Calculated properties

compound & symmetry & case & theory & remark & result \\
\hline
hydroxylated hexagonal La2O3(0001), with 10.0 OH per nm² & - & reaction O-H* + AlMe3 → O-AlMe2* + CH4 (first ligand exchange), 1.20 nm² cell & RPBE//r²SCAN+rVV10 & not checked against measurements; other bonds change too & reaction energy with both reactants and products at infinite separation -2.43 eV; energy of reaction from isolated reactants to adsorbed products, before any product desorbs -2.25 eV; ΔE_des of the gaseous product -0.18 eV \\
Al2SbAs & P-4m2 & Ti on Al's site, an ordered alloy & DFT-HSE06 & this method missed its lab check & max. stable charge state q 1 e; minimum stable charge state -1 e \\
single bismuth atom on the (0001) face of ruthenium & - & - & transition-state theory on r²SCAN+rVV10 & this method missed its lab check on barriers & single-path hopping rate in the most favourable direction at 25 °C 9.8e+09 s⁻¹; single-path hopping rate in the most favourable direction at 100 °C 2.5e+10 s⁻¹ \\
thermal ALD of Ir on Ir(100) from Ir(acac)(CO)2, then O3, then H2 & - & doses: 10 Pa for 2 s then 100 Pa for 10 s then 100 Pa for 10 s, with 5 s purges, acac: acetylacetonate & a mean-field microkinetic model on optB88-vdW//rev-vdW-DF2 (worse than guessing on published processes) & this model missed its lab check; the model has no sink for the precursor's carbon, so any that stays limits growth; self-limited growth; the outcome rests on a by-product's vapour pressure, which is very unsure & net Ir GPC at 400 °C 0.47 atoms/nm² \\
OH-terminated α-cristobalite SiO₂(101) with 4.9 OH nm⁻² as single silanols & - & reaction O-SiH(NMe2)2* + OH → O-SiH(NMe2)(OH)* + NMe2 (ligand's substitution by a radical; following O-H* + SiH(NMe2)3 → O-SiH(NMe2)2* + HNMe2; the grafted Si is bonded to one O of the surface), 1.63 nm² supercell & rev-vdW-DF2//r²SCAN+rVV10 & not checked against measurements & E_rxn (non-interacting reactants to non-interacting products) -1.50 eV; reaction energy from separated reactants to separated products at the most favorable site found -1.58 eV; E(adsorbed products before desorption) − E(separated reactants) -2.22 eV; energy required to desorb the gaseous product 0.72 eV \\
reaction SiH₃F* → SiH₂F* + H* on Si-terminated ZrSi₂(021) (axes c < a < b) & - & - & harmonic transition-state theory on RPBE//rev-vdW-DF2 & the barrier may be too low, as DFT didn't follow the whole path & 200 °C forward rate constant, log10(k/s⁻¹) 10.1; 300 °C forward rate constant, log10(k/s⁻¹) 10.5; 400 °C forward rate constant, log10(k/s⁻¹) 10.8; log10 of the reverse rate constant in s⁻¹ at 300 °C, per site at unit coverages 2.1; log10 of the reactive sticking coefficient at 300 °C -5.5 \\
α-tin(II) oxide & - & Mo interstitial defect (Moᵢ) & DD-RSH-CAM & an unsure finite-size correction; a lower state may be missing; less sure for a partly filled d or f shell; the host's gap may be too wide; this method missed its lab check & ε(1+/0) − Ev 0.49 eV \\
Al6Re & Cmcm & interstitial C next to a vacancy of Re & r²SCAN + defect scattering theory & not checked against measurements; only the initial slope, as a whole at.% may add far less; a host atom left its site as it relaxed; may depend on the cell's size & Tr(Δρ0)/(3c) (c → 0) 180 μΩ cm per at.%; residual resistivity increase per at.% of defects along [100], dilute limit 286 μΩ cm per at.%; b-axis residual resistivity per atomic percent in the dilute limit 124 μΩ cm per at.%; residual resistivity increase per at.% of defects along [001], dilute limit 130 μΩ cm per at.% \\
gaseous Pt(MeCp) & - & name: (methylcyclopentadienyl)platinum & binary-encounter-Bethe (BEB) theory on Hartree-Fock orbitals with an ωB97M-V threshold & not checked against measurements & Maxwellian EII rate coefficient at kT_e = 2 eV 1.5e-15 m³/s; Maxwellian EII rate coefficient at kT_e = 3 eV 8.1e-15 m³/s \\
quartz-type germanium(IV) oxide & - & N replacing O (N_O), total spin moment of 2 μB in the +1 charge state and 1 μB in the 0 charge state & DD-r²SCAN & the same atoms are lower as another defect; such values missed their lab check & Eem^vert (e⁻ capture, initial q = +1) 3.29 eV; E_abs for electron photoemission to the conduction band from q = 0 (vertical) 6.68 eV; vertical emission energy for radiative capture of a hole by the defect in charge state 0 1.14 eV; vertical photoionization energy for hole emission from charge state +1 4.53 eV \\
Al(acac)(CH₃)₂(ads) → Al(acac)(CH₃)(ads) + CH₃(ads) on Rh(100) & - & acac: acetylacetonate & rev-vdW-DF2 & this method missed its lab check & activation barrier relative to the adsorbed reactant 0.07 eV; apparent activation energy relative to the gas-phase reactant -2.31 eV \\
[Co(C₂O₄)₂(H₂O)₂]⁻(aq) & - & octahedral, singlet, ligand bound by 4 carboxyl O; ligand, in any protonation state: oxalate & B3LYP-D4/C-PCM with no outer waters & - & O-H bond distance (most positive H) 0.974 Å; zero-point vibrational energy 279.2 kJ mol⁻¹; coordination number of Co 6 \\
short-circuited Pt(111)/wurtzite Al₀.₆₇Sc₀.₃₃N(0001)/Pt(111) capacitor & - & film 8 cation layers thick, zigzag-chain ordering of the rarer cation, fcc Pt coherently strained to the film, abrupt monodomain model, full Ga substitution of the outermost cation plane at the top interface, P pointing toward the bottom interface & spin-polarized r²SCAN+rVV10 on geometries relaxed without spin & the same calculation in HSE06 missed its lab check & Schottky barrier for electrons ΦBn (P away from the contact) 1.63 eV; conduction-band offset from the electrode Fermi level (P toward the interface) 2.21 eV; p-type SBH (polarization away from the interface) 1.72 eV; hole injection barrier at the electrode to which the polarization points 1.14 eV \\
amorphous In-Ga oxide (In:Ga = 2:1) & - & In atom (neighbours O at 2.06, 2.17, 2.18, 2.23, 2.25 and 2.30 Å; nearest metal In at 3.26 Å), defect-free, quenched sample 3 & HSE06 ΔSCF on r²SCAN geometries & not checked against measurements; a learned potential made the glass & EB(In 3d) − ⟨EB(In 3d, defect-free film)⟩ -0.24 eV \\
a shorted capacitor of polar (Pca21) Hf0.5Zr0.5O2 (001) between RuAl(110) electrodes & - & 8 cation planes thick, ordered alloy, CsCl-type RuAl strained to fit the film, abrupt single-domain model, polarization counted from cubic fluorite, with 1 O removed for each outermost cation at its top interface, polarized toward the top interface & r²SCAN+rVV10 & not checked against measurements & electric field in the film perpendicular to the interfaces (positive in the polarisation direction) -6.1 MV/cm \\
amorphous indium gallium oxide with an atomic In:Ga ratio of 1:5 & - & O atom (bonded to 3 Ga; 2.49 Å from the defect) at interstitial H (charge -1; as a hydroxyl; nearest metals Ga at 2.6 Å, Ga at 2.6 Å, Ga at 2.8 Å, Ga at 2.8 Å and In at 3.0 Å) & DFT-r2SCAN & not checked against measurements; a learned potential made the glass; the structure isn't a minimum in HSE06; metals trap two of the electrons, and in HSE06 such forms are almost never as stable as charge +1; includes a lasting rearrangement of the glass; without the cell's charged background, about 0.2 eV higher per unit of positive charge; with the core hole its sign may differ & initial-state O 1s core-level binding energy shift relative to the O average in the defect-free film 0.08 eV; ΔEB(O 1s, initial state) with respect to the same site in the defect-free cell -0.06 eV \\
In₂O₃ in the amorphous state & - & reaction In-O + NH3 → In-NH2 + H-O of one molecule with one In-O bond, single representative site, r(In–O) = 2.16 Å, 6 O on the attacked In, 4 In on the leaving O, angles to the bond 100°/110°/127° & r²SCAN+rVV10 & barely checked against measurements; a learned potential made the glass; other bonds change too; probably about 0.2 eV too low, to judge by coupled cluster on molecules; the search is unsure in glasses with a metal & transition-state energy relative to the gas-phase molecule and pristine glass 2.60 eV \\
a free-standing (001) film of 6 cation layers cut from antipolar orthorhombic (Pbca) Hf0.5Zr0.5O2 & - & indexed on a 10.0 × 5.2 × 5.1 Å cell, Hf and Zr in alternate planes, with 2 × (O replaced by NH) on each face per 53 Å² cell & one-shot HSE06 on r²SCAN+rVV10 orbitals and geometries & not checked against measurements & surface formation energy (mean of both faces, relative to the crystal and free NH3 and H2O at 0 K) 2.37 J/m2; energy above the monoclinic bulk (space group P21/c), with NH₃ and H₂O referenced to the free molecules at 0 K 702.4 meV per cation; bulk energy difference ΔE, parent phase minus monoclinic (P21/c) phase 55.1 meV per cation \\
Si(GeH₃)₂F-GeH₃ + HO₂⁻ reaction in aqueous solution (Si–Ge bond oxidation, SiGe cluster model) & - & stepwise oxidation mechanism, 3 additional explicit waters, etchant concentration 1 mol/L & r²SCAN-D4/SMD//B3LYP-D4 & this method missed its lab check; another of the molecules may react from a side branch more easily; ωB97M-V's barriers for Ge and SiGe are far above those from measured etch rates & maximum Gibbs energy rise from the reactants or any minimum to a later transition state at 25 °C 25.2 kJ mol⁻¹; log10 of the reaction rate per bond in 1/s from the Eyring equation at 25 °C with 1 M etchant 8.4 \\
C & Fd-3m & As on C's site next to N on C's site, charge +1, spin 1/2, about Cs symmetry, nucleus: C with 3 C at 1.48 to 1.49 Å, with the most spin & PBEsol on HSE06 geometries & - & carbon-13 contact hyperfine coupling 120 MHz; dipolar part of the ¹³C hyperfine interaction, (A∥ − A_iso)/2 62.9 MHz; spin-up minus spin-down electron count in the atom's Voronoi cell 0.526 electrons \\
antipolar orthorhombic (Pbca) HfO2 with Se on 1.56% of the anion sites & - & Hf₃₂O₆₃Se supercell, zero stress & r²SCAN+rVV10 & - & mean atomic charge of Hf from Bader analysis 2.72 e; mean atomic charge of O from Bader analysis -1.36 e; mean atomic charge of Se from Bader analysis -1.03 e \\
the gas-phase ion-pair formation e⁻ + NbCl5(thf) → NbCl5⁻ + THF⁺ + e⁻ & - & thf: tetrahydrofuran & PBE0-D3(BJ)//ωB97X-D3(BJ) & not checked against measurements & thermochemical threshold at 0 K 6.82 eV \\
amorphous InGaZnO4 & - & H atom (neighbours Zn at 1.67 Å (which has 3 O), Zn at 1.70 Å (3 O); nearest O at 2.47 and 2.49 Å) at an O vacancy holding one H (charge 0; as H on metal; the missing O was bonded to 2 Ga and 2 Zn; nearest metals Zn at 1.7 Å, Zn at 2.0 Å, Ga at 2.2 Å, Ga at 2.4 Å and Zn at 3.4 Å) & HSE06 on r²SCAN geometries & a learned potential made the glass; this form is never the stable one in HSE06 & s-orbital spin population in the atom's PAW sphere 0.002 electrons \\
the reaction SiCl4* → SiCl3* + Cl* on Si-terminated tetragonal WSi2(112) precovered with 8.0 Cl per nm² & - & 1.24 nm² cell & RPBE//rev-vdW-DF2 & the surface itself rearranges; the layer has a lower arrangement that the search missed; the barrier may be too high, as the path starts above the reactants' lowest state; the layer rearranges into a higher form than its reference, and a lower one may exist; may include a further rebuilding of the surface; the reactant is unbound in this method, so this means little & activation barrier relative to the adsorbed reactant 4.51 eV \\